Simulation summary

compound; space group; case; functional; result; lab value
GaAuNa2F6; C2/m; biaxial ε∥ = +0.5%, (100) plane; HSE06 hybrid DFT; "longest Na–neighbour distance in the first coordination sphere 2.454 angstrom; ε⊥ (normal to the (100) plane) -0.258 %"; -
double perovskite strontium aluminum niobate; -; uniaxially strained by +2.4% along [111]; DD-RSH-CAM; theoretical lowest direct bandgap 5.827 eV; -
TaAsTe; P4/nmm; -; RPA@r2SCAN; E_form -0.2 eV/atom; -
GeSc2S4; C2/m; lattice fixed to that of GeIn2S4; vdW-DF-cx; CBM effective mass 0.71 m₀; -
Cu2Al2SeTe3; C2; -; r2SCAN meta-GGA; cell volume per atom 26 Å3/atom; -
KNbO3; Pm-3m; -; rSCAN; "onset of the high-absorption region (α ≥ 10/μm) 2.826 eV; power reflection coefficient at 589 nm 20.04 %; optical constant n at 589 nm 2.621; extinction coefficient at 589 nm 0.000; optical constant n at 193 nm 1.168; extinction coefficient at 193 nm 0.275"; KNbO3 (Amm2): refractive index 2.3
Ni3Pt2; I4/mmm; lattice fixed to that of Pt2Ag3; HSEsol; theoretical band gap 0.0 eV; -
Ba2SrY3Ag3Sn3; Imm2; +2% biaxial strain in the (100) plane; DFT-LDA; theoretical band gap 0.0 eV; -